| formula | symmetry | case | expt. | functional | remark | result |
|---|---|---|---|---|---|---|
| RuRhPtAl₃ intermetallic | Amm2, orthorhombic | - | - | PBEsol | - | compression modulus 215 GPa |
| ordered K₀.₅Li₀.₅CuBr₂ | I222, orthorhombic | ε_[010] = +1%, uniaxial | - | r2SCAN | - | ΔE vs. the undeformed cell 0.122 meV per atom; σ_uniaxial (tensile > 0) 0.139 GPa |
| ordered ZnS₀.₅Se₀.₂₅Te₀.₂₅ | I-4, tetragonal | - | - | optB88-vdW | - | hole effective mass (harmonic mean over directions) 0.289 m0 |
| MgTlO₆I | P312, trigonal | under 12 GPa pressure | - | PBEsol | without LO-TO splitting | ω_max(Γ) 741 1/cm |
| KPtO₆I | P312, trigonal | ε_biax = +0.75% in the (11-20) plane | - | SCAN+rVV10 | - | atomic volume 15 Å3/atom |
| PbSi4C5 | I-4m2 | - | - | HSE06 | - | calculated smallest valence-to-conduction band gap at the same k-point 1.700 eV |
| CdEr₃N (cadmium erbium nitride) | Pm-3m, cubic | - | - | PBEsol | - | N(E) within ~0.2 eV of EF 3.196 states/eV per atom; spin polarization around the Fermi energy -66.79 %; highest spin magnetic moment among all atomic sites 2.493 μB |
| RbTlSe (rubidium thallium selenide) | R3m, rhombohedral | - | - | r2SCAN | - | atomic volume 38 Å3/atom |
| ordered Mg₀.₂₅Cd₀.₂₅Zn₀.₅Se | Amm2, orthorhombic | - | - | HSE06 | - | calculated smallest valence-to-conduction band gap at the same k-point 2.268 eV |
| NbS₂ (niobium sulfide) | P6₃/mmc, hexagonal | lattice fixed to that of NbSe₂ | unstrained NbS2 (2H, P63/mmc): band gap = 0 eV (a metal, no gap) | HSE06+D3(BJ) | - | calculated band gap 0.0 eV |
| ordered Cd₀.₅Hg₀.₅Se₀.₂₅S₀.₂₅Te₀.₅ | Pm, monoclinic | - | - | HSE06 | - | conduction-band effective mass 0.05 m0 |
| C2H3CuClN | P21/m | - | - | HSE06+D3(BJ) | - | calculated band gap 4.2 eV |